Calculated properties

When the aqueous cleavage of the Si-O bond of Si(CH3)(OH)2-OSi(OH)3 (a cluster model of a low-k organosilicate) by HF2⁻ with NH4⁺ (3 further explicit waters, etchant at 1 mol/L, its parts already together, associative path) is calculated with LC-ωPBE-D3(BJ)/SMD//B3LYP-D4 (remark: this method missed its lab check), the free energy of the pre-reaction complex with respect to the isolated reactants at 25 °C is 5.1 kJ/mol, the free energy of TS1 with respect to the isolated reactants at 25 °C (Si–F formation with 2 H transfers) is 57.6 kJ/mol, the Gibbs energy change from the separated reactants to the first intermediate (adduct) at 25 °C is 32.4 kJ/mol, the free energy of the hydrogen-transfer transition state TS2 with respect to the isolated reactants at 25 °C is 47.3 kJ/mol, the Gibbs free energy of the second intermediate (adduct) relative to the separated reactants at 25 °C is 41.2 kJ/mol and the G(TS3, H transfer) − G(isolated reactants) at 25 °C is 53.4 kJ/mol.
When an O atom (bonded to 4 In; 2.85 Å from the defect) at an O vacancy (charge 0; the missing O was bonded to 4 In; nearest metals In at 1.5 Å, In at 2.2 Å, In at 2.2 Å, In at 2.5 Å and In at 3.7 Å) in amorphous indium gallium oxide with an atomic In:Ga ratio of 3:1 is calculated with HSE06 on r2SCAN geometries (remark: such values missed their lab check; a learned potential made the glass), the oxygen-17 quadrupolar coupling C_Q is -1.95 MHz.
We ran rev-vdW-DF2 on CH3* on Co/Si-terminated CoSi(100) precovered with 8.5 Cl*/nm² (1.17 nm² cell) (remark: the surface itself rearranges) and found that its net charge of the adsorbed species by Bader analysis is -0.57 e, its work function shift upon adsorption is 0.02 eV and its highest harmonic wavenumber of the adsorbate is 3074 cm⁻¹.
When a substitutional chromium atom (Cr_Ge) in Ge (at the measured lattice, charge 0, spin 1, about Td symmetry, nucleus: Ge with 4 Ge at 2.45 Å, 7.97 Å from the atom with the most spin, mean of 12 alike) is calculated with r2SCAN on HSE06 geometries (remark: may be spin-contaminated), the Voronoi spin population of the atom is -0.009 electrons.
We ran r2SCAN ΔSCF on r2SCAN+rVV10 geometries on an N atom (in C6H17N2Si; bonded to 2 C and Si, and to Si of the surface; N-C 1.49 to 1.50 Å, N-Si 2.14 Å, N-surface Si 1.80 Å) of reacted SiMe2(NMe2)2 (split into C6H17N2Si (on N and Si) and H (on N)) on clean β-Si3N4(0001) surface (coverage 0.67 per nm²) (remark: its lab check passed, but had no case like this; the surface is metastable, as it has a lower form; other products may be lower) and found that its N 1s binding energy (referenced to the vacuum level of the adsorbate-free surface, calibrated to one measured line) is 405.11 eV, its N 1s binding energy shift relative to the substrate peak is 2.47 eV, its N 1s CLS in the initial-state approximation, relative to the substrate peak is 2.28 eV and its screening component of the substrate-referenced nitrogen 1s binding-energy shift is 0.19 eV.
We ran HSE06 ΔSCF on r2SCAN geometries on an O atom (neighbours Ga at 1.84 Å (which has 4 O), Ga at 1.87 Å (3 O), Zn at 1.95 Å (4 O); 2.62 Å from the defect) at an O vacancy holding two H (charge 0; as two H on metals; the missing O was bonded to 2 Ga and 1 Zn; nearest metals Ga at 1.7 Å, Ga at 1.9 Å, Zn at 2.0 Å, Zn at 3.0 Å and Ga at 3.1 Å) in amorphous Ga-Zn oxide (Ga:Zn = 2:1) (remark: not checked against measurements; a learned potential made the glass) and found that its O 1s chemical shift in binding energy, referenced to the average of all O sites in the defect-free film is -0.08 eV.
We ran r2SCAN ΔSCF on r2SCAN+rVV10 geometries on an F atom (bonded to Hf; one of 2 alike) of intact adsorbed HfF4 on adsorbate-free Co (0001) facet (coverage 1.19 per nm²) (remark: not checked against measurements) and found that its BE(F 1s) + Φ(adsorbate-free surface) − BE(F 1s, F bonded to Hf in HfF4 gas) is -3.09 eV, its F 1s BE shift, initial-state part (adsorbate-free surface WF added, reference: F bonded to Hf in gas-phase HfF4) is -0.78 eV and its F 1s BE shift due to final-state effects, referenced to F bound to Hf in HfF4 vapor (WF of the adsorbate-free surface added to the BE) is -2.31 eV.
We ran rev-vdW-DF2 on the reaction Co(tmeda)Cl2* → Co(CH3N(CH2)CH2CH2N(CH3)CH3)Cl2* + H* on Si-terminated CoSi2(111) precovered with 8.1 Cl per nm² (1.49 nm² cell, tmeda: tetramethylethylenediamine) (remark: the barrier may be far too high, as the path may not begin at the reactant's lowest pose; the surface itself rearranges) and found that its transition-state C–H bond length for the bond being broken is 1.53 Å, its abs(ν_imag) at the TS, rigid slab is 981 cm⁻¹, its Bader charge on the adsorbate in the transition state (net) is 0.26 e and its ΔZPE‡ (forward) is -0.13 eV.
When a C atom (in C12H10Co2O6; bonded to 3 C and Co) of reacted dicobalt hexacarbonyl tert-butylacetylene (rearranged) on p(2×1)-O/Mo(110) (0.5 ML, threefold hollow) (coverage 0.55 per nm²) is calculated with r2SCAN+rVV10 (remark: other products may be lower), the smallest bond length d(C–C) is 1.43 Å, the longest C-C bond distance is 1.51 Å, the bond length d(C-Co) is 2.07 Å and the vertical offset Δz from the highest non-H atom of the pre-adsorption surface is 2.9 Å.
When interstitial H (charge +1; 4.9 Å into the amorphous Al2O3 from the interface; nearest its centre are H at 0.0 Å, O at 1.0 Å and O at 1.4 Å) in a stack of non-crystalline HfO2 layer over a non-crystalline Al2O3 underlayer is calculated with PBEsol on HSE06 geometries (remark: atoms' shifts narrowly missed their lab check; one small model of the interface), the change in O 1s binding energy on introducing the defect (initial-state model, single-atom value, 2nd highest among 3 kinds of site 3.3 Å from the defect centre) is 0.29 eV, the initial-state contribution to the defect-induced O 1s binding-energy shift ΔE_B of an individual atom 3.3 Å from the defect center (algebraically largest of 3 distinct shifts at that distance) is 0.48 eV, the defect-induced chemical shift of the oxygen 1s binding energy (initial state, one atom, lower-valued of 2 environments at 3.5 Å from the defect centre) is 0.33 eV and the initial-state O 1s core-electron binding energy shift (ΔCEBE) induced by the defect on one atom lying 3.5 Å from its centre, the higher in value of 2 classes at that radius is 0.47 eV.
We ran LAK on r2SCAN geometries on an In atom (bonded to 6 O; 2.90 Å from the defect) at interstitial H (charge +1; as a hydroxyl; nearest metals Zn at 2.2 Å, In at 2.6 Å, In at 2.7 Å, In at 2.7 Å and In at 2.9 Å) in amorphous indium zinc oxide with an atomic In:Zn ratio of 1:1 (remark: such values missed their lab check, which had only other elements; a learned potential made the glass; the sign means little, as η is near 1) and found that its ¹¹⁵In quadrupolar coupling constant C_Q is 110 MHz.
When a Ga vacancy near the interface of Al2SiO5 on GaN(0001) (3.5 Å into the GaN from interface 1, the Ga face, (0001), of GaN against Al2SiO5) is calculated with HISS (remark: one site in one model; shallow levels aren't counted; the defect moves or rebonds away from this site; includes a wider rearrangement of the stack), the stable defect charge at E_F − E_V = 0, with E_V that of GaN is 4 e and the stable charge state at the CBM of GaN is -3 e.
When C on O's site in MgZnO2 [Pmc21] (an ordered alloy, on the 2a site with 2 Mg + 2 Zn neighbours at a mean 1.98 Å) is calculated with DFT-HSE06 (remark: a charge may not be stable; the host's gap may be too narrow), the (+4/+3) transition level above the valence band is 1.61 eV, the (+4/+3) transition level below the conduction band is 2.25 eV, the (+3/+2) triple donor level above the valence band is 1.75 eV and the (+3/+2) triple donor level below the conduction band is 2.12 eV.
When the band of the bend of OH bonded to Si (mixed with the motion of the slab's own bonds; Si-O stretch of OH bonded to Si; 8 modes per cell) at the reacting site before the step O-H* + HfCl4 → O-HfCl3* + HCl on Si(111), with one OH on each top Si atom (1.2 nm² cell) is calculated with r2SCAN+rVV10 (remark: an idealized termination), the minimum harmonic wavenumber among the band's modes is 907 cm⁻¹ and the upper end of the band's harmonic frequency range is 938 cm⁻¹.
When an Al atom (bonded to 3 C, and to O of the surface) of intact adsorbed Al2Me6 on hydroxylated α-Al2O3(0001), with 15.3 bridging OH per nm² (coverage 0.73 per nm²) is calculated with r2SCAN ΔSCF on r2SCAN+rVV10 geometries (remark: its lab check passed, but had no case like this; partly dissociated, with a bond stretched by over 18%; its calibration, in a metal, may not carry over), the Al 2p3/2 binding energy (referenced to the vacuum level of the adsorbate-free surface, calibrated to one measured line) is 77.20 eV.
When an O atom (bonded to 3 In and 1 Zn; 3.09 Å from the defect) at an O vacancy (charge +2; the missing O was bonded to 3 In; nearest metals In at 1.9 Å, In at 2.2 Å, In at 2.5 Å, In at 3.0 Å and In at 3.2 Å) in amorphous indium zinc oxide with an atomic In:Zn ratio of 2:1 is calculated with DFT-r2SCAN (remark: such values missed their lab check; a learned potential made the glass; the sign means little, as η is near 1), the oxygen-17 quadrupolar coupling C_Q is 3.18 MHz and the EFG asymmetry parameter η is 0.96.